First-principles data

orthorhombic Ba4In6O13 [#45]
functional: r2SCAN
electron density-of-states effective mass: 0.29 m₀
effective density of states for electrons at room temperature: 3.8e+18 cm⁻³
energy separation between the two lowest conduction bands: 1.45 eV
effective mass of a hole (m*_h): 0.69 m₀
density-of-states mass m_d* for holes: 1.5 m₀
effective density of states in the valence band at room temperature: 4.6e+19 cm⁻³

monoclinic Rb2TiCl2F4 [#12]
functional: r2SCAN
magnitude of e²qQ/h at the Ti site: 60.7 MHz
highest pure quadrupole resonance frequency of titanium: 13.0 MHz
electric field gradient V_zz at Cl: 9.23 ×10²¹ V/m²
η of the EFG at Cl: 0.05
magnitude of e²qQ/h at the Cl site: 18.2 MHz
highest pure quadrupole resonance frequency of chlorine: 9.12 MHz